DFT results

At the a mean-field microkinetic model on optB88-vdW//rev-vdW-DF2 (worse than guessing on published processes) level, thermal ALD of rhodium on Rh(111) from (acetylacetonato)(1,5-cyclooctadiene)rhodium and SiH$_4$ (doses: 10 Pa for 2 s then 100 Pa for 10 s, with 5 s purges, acac: acetylacetonate, cod: 1,5-cyclooctadiene) (remark: this model missed its lab check; the model has no sink for the precursor's carbon, so any that stays limits growth; no growth of Rh, with solid Si favoured; that may be false, as this functional puts deposition too far uphill; not yet steady) shows a net Rh growth per cycle at 100 °C of 0.00 atoms/nm².
According to a mean-field microkinetic model on r2SCAN+rVV10//rev-vdW-DF2 (worse than guessing on published processes), the Rh(CH$_2$CHCH$_2$)(CO)$_2$/purge/SiH$_4$/purge/H$_2$/purge sequence for thermal RhSi ALD on MnP-structured RhSi(011) with Si termination (cell axes b < a < c) (doses: 10 Pa for 2 s then 100 Pa for 10 s then 100 Pa for 10 s, with 5 s purges) (remark: this model missed its lab check; growth from the precursor alone may be false; the model has no sink for the precursor's carbon, so any that stays limits growth; no growth of RhSi, with solid SiO2 favoured; that may be false, as this functional puts deposition too far uphill) has a net Rh growth per cycle at 100 °C of 0.00 atoms/nm² and a net Si growth per cycle at 100 °C of 0.00 atoms/nm².